Ba5Al2Se8 (Cmce, No. 64) | r2SCAN+rVV10 shifted to the HSE06 gap | refractive index extrapolated to infinite wavelength: 2.32 | high-frequency relative permittivity: 5.37 | n at 589 nm: 2.44 | Δn (long-wavelength limit): 0.024 | Δn(589 nm): 0.032 | Abbe no.: 15